Al (space group Fm-3m, No. 225), in hydrostatic tension / r2SCAN / Al–Al distance for the most elongated neighbor pair under 0% average linear strain: 2.820 Å / Al–Al distance for the most elongated neighbor pair under 0.8% average linear strain: 2.843 Å / Al–Al distance for the most elongated neighbor pair under 2% average linear strain: 2.876 Å / Al–Al distance for the most elongated neighbor pair under 4% average linear strain: 2.933 Å / Al–Al distance for the most elongated neighbor pair under 6% average linear strain: 2.989 Å / Al–Al distance for the most elongated neighbor pair under 8% average linear strain: 3.046 Å